## monoclinic ZrO2 in P21/c, Al on Zr's site next to Hf on Zr's site, charge 0, spin 1/2, about C1 symmetry, nucleus: Zr with 7 O at 2.03 to 2.33 Å, 2.33 Å from the atom with the most spin
DD-PBE0 on HSE06 geometries results
remark: a lower, rearranged state exists
quadrupolar coupling constant of ⁹¹Zr: -35.0 MHz
integrated spin magnetization in the atom's Voronoi volume: -0.010 electrons

## HfZrO4 in Pc, La on Zr's site, polar orthorhombic phase, Hf and Zr in alternate (001) planes, charge +1, spin 1, about C1 symmetry, nucleus: Zr with 7 O at 2.02 to 2.28 Å, 7.23 Å from the atom with the most spin
r²SCAN on HSE06 geometries results
remark: a lower, rearranged state exists; the defect's images may have set the spin's place
quadrupolar coupling constant of ⁹¹Zr: 35.2 MHz
integrated spin magnetization in the atom's Voronoi volume: -0.012 electrons